DFT results

Q: What does r²SCAN give for Ho2Th (#166)?
A: The volume is 31 Å³/atom.